Calculated properties

formula & space group & case & functional & result \\
\hline
SrAuAs & P$\bar{6}$m2 & neutral interstitial O atom, 36-site supercell, all Δμ = 0 relative to the elemental phases & r²SCAN & formation energy -2.36 eV \\
GaSe & - & sheet & HSEsol & theoretical widest gap near the Fermi level 2.654 eV; theoretical gap between filled and empty levels 2.654 eV \\